Simulation summary

r2SCAN+rVV10 run on Ge(100)-(2×1), with one H on each dimer atom, surface Ge atom (bonded to 3 Ge, and to Si of the adsorbate; 0.1 Å above the adsorbate-free surface's top heavy atom) beside the adsorbed product of the step Ge-H* + SiMe3(NMe2) → Ge-SiMe3* + HNMe2, coverage 0.78 per nm² (remark: the product may have lower forms) finished: shortest bond length Ge-Ge = 2.46 Å, longest bond length Ge-Ge = 2.51 Å, bond length Ge-Si (to the adsorbate) = 2.40 Å